r2SCAN+U gives HfCoLi$_4$O$_6$ (C2, No. 5) an effective mass of electrons of 3.80 m₀.
r²SCAN gives Au$_2$NbTa$_2$ (I4/mmm, No. 139) a bulk elastic modulus of 203 GPa.
r2SCAN+rVV10 gives Sn$_2$CaSb$_2$ (R$\bar{3}$m, No. 166) a resistivity × MFP, worst axis of 288 ×10⁻¹⁶ Ω m².
r²SCAN gives V3GeC (Cmcm) an interband part of Im ε(ω) at a photon energy of 0.5 eV of 58, an interband part of Im ε(ω) at a photon energy of 0.75 eV of 53, an interband part of Im ε(ω) at a photon energy of 1 eV of 46, an interband part of Im ε(ω) at a photon energy of 1.25 eV of 38, an interband part of Im ε(ω) at a photon energy of 1.5 eV of 31 and an interband part of Im ε(ω) at a photon energy of 2 eV of 20.
r²SCAN gives BiPt$_3$SbSe$_2$ (C2/m, No. 12) a resistivity × MFP, worst axis of 48.0 ×10⁻¹⁶ Ω m².
r²SCAN predicts that ZnPt$_2$Mn (P4/mmm, No. 123) has a net magnetic moment μ of 0.00 μ_B/atom.
r²SCAN predicts that UMgAgS$_4$ (Imma, No. 74) has a DOS effective mass m$_d$* of the conduction band of 4.6 m₀, an electron effective density of states (Nc) at 300 K of 2.5e+20 per cm³, a splitting between the lowest CB and the next like-spin CB of 0.02 eV, a hole mass of 2.5 m₀, a density-of-states mass m$_d$* for holes of 4.4 m₀ and an effective density of states in the valence band at 300 K of 2.3e+20 per cm³.
r²SCAN gives InPd$_3$Ba$_4$ (Pmm2, No. 25) a mean interband ε″ (800–2500 nm) of 21.
HSE predicts that Np$_2$PbRb$_3$O$_9$ (P$\bar{3}$m1, No. 164) has a computed smallest direct gap of 1.13 eV.
r²SCAN predicts that TaZrCa$_2$N$_4$ (P2/m, No. 10) has a mean atoms-in-molecules (AIM) charge on Ca of 1.39 e, a mean atoms-in-molecules (AIM) charge on Zr of 2.24 e, a mean atoms-in-molecules (AIM) charge on Ta of 2.39 e and a mean atoms-in-molecules (AIM) charge on N of -1.85 e.
r2SCAN+rVV10 predicts that Cs3Sb2I9 (P-3m1) has a mean Bader atomic volume of cesium of 42.7 Å3, a mean Bader atomic volume of antimony of 22.6 Å3 and a mean Bader atomic volume of iodine of 50.9 Å3.
r²SCAN gives AuCa$_2$Ge$_3$ (Fddd, No. 70) a n(Au 5d) per atom summed over filled states of 9.7, a barycentre of the filled part of the Au 5d band referenced to the Fermi energy of -5.54 eV, a n(Ge 4s) per atom summed over filled states of 1.4, a barycentre of the filled part of the Ge 4s band referenced to the Fermi energy of -9.28 eV, a n(Ge 4p) per atom summed over filled states of 3.4 and a barycentre of the filled part of the Ge 4p band referenced to the Fermi energy of -3.31 eV.
r²SCAN predicts that ThSc4Mg3 (P4/mmm) has a net spin magnetisation including spin-orbit coupling of 0.15 μB per formula unit.
r2SCAN+rVV10 shifted to the HSE06 gap predicts that Bi$_4$Al$_2$Ba$_3$ (C2/c, No. 15) has an index of refraction at 3° to the a-axis for a wavelength of 589 nm of 3.81, an index of refraction for b-polarized light (589 nm) of 4.12 and a refractive index at 589 nm approximately along c* of 4.28.
r²SCAN predicts that Ga$_2$Cd$_3$HgY$_3$ (P$\bar{6}$2m, No. 189) has a density of states at the Fermi energy of 0.32 per eV per atom.
r²SCAN predicts that AlMgLa$_2$O$_6$ (R$\bar{3}$, No. 148) has a resistivity × MFP, worst axis of 51.0 ×10⁻¹⁶ Ω m² and a spin polarization of the current of -100 %.